Computed values

Compound, Symmetry, Case, Theory, Remark, Net moment [μB per atom]
AgAuCu2Co2Sn2, Pmmm, "SL with (m, n) = (2, 2)", DFT-LDA, -, 0.10
CrFeCoRu intermetallic, Pmm2, "SL with (m, n) = (4, 4)", r²SCAN, doubtful, 0.64
MoNi3Cu4, P-4m2, -, r²SCAN+rVV10, -, 0.24
Co2PtPdCuSi, P-4m2, 4 + 4 superlattice, r²SCAN, -, 0.41
MnRuAs2P2, P2, 2 + 2 superlattice, GGA-PBEsol, -, 0.17
ordered Fe2CoSi0.5Ge0.5, P-4m2, "SL with (m, n) = (1, 1)", DFT-LDA, -, 1.20
paramontroseite VO2, -, -, HISS, -, 0.33
Eu2Li2Te2HF, P-4m2, "SL with (m, n) = (1, 1)", GGA-PBEsol, -, 1.75
MgCoNiIn, F-43m, -, DFT-LDA, -, 0.00
CoPdNi2 intermetallic, R-3m, -, vdW-DF-cx, -, 0.80
WPt2Co intermetallic, Ama2, -, r²SCAN, -, 0.36
MnSnNi6, P4/mmm, 1 + 1 superlattice, PBEsol+SOC, -, 0.57
KGdSeS, P2/m, -, MGGAC, -, 1.75
NiPtAuZn intermetallic, P4/mmm, "SL with (m, n) = (1, 1)", rSCAN, -, 0.16
ordered Sc2MnFeSi1.5Ge0.5, Pm, "SL with (m, n) = (2, 2)", BEEF-vdW, -, 0.63
Ti2Nb2MoCo3 intermetallic, P4/mmm, "SL with (m, n) = (4, 4)", GGA-PBEsol, -, 0.24